Task: estimate the r2SCAN result for MnPd3Zn (Cmcm).
Answer: avg. Bader vol. (Mn) 10.7 Å3, avg. Bader vol. (Pd) 16.8 Å3 and avg. Bader vol. (Zn) 11.4 Å3